Simulation summary

IrF4 adsorbed on Ir(100)
functional: RPBE//rev-vdW-DF2
remark: the same calculation in rev-vdW-DF2 missed its lab check
E_ads (negative if bound): -1.59 eV
ΔE_f (vs. Ir(s), HF(g), H2(g)): 2.77 eV